rev-vdW-DF2 run on Cr on S's site in free-standing monolayer 2H-MoS2 finished: q at E_F = E_VBM + E_g/2 = 0.00 e